- reduced-density amorphous InGaZnO₄ (ρ = 4.75 g cm⁻³), O atom (bonded to 2 In and 2 Zn; 3.25 Å from the defect) at interstitial H (charge +1; as a hydroxyl; nearest metals Zn at 2.5 Å, In at 2.6 Å, Zn at 2.6 Å, In at 2.8 Å and In at 3.0 Å): HSE06 on r²SCAN geometries (remark: such values missed their lab check; a learned potential made the glass) quadrupole coupling C_Q of ¹⁷O 3.12 MHz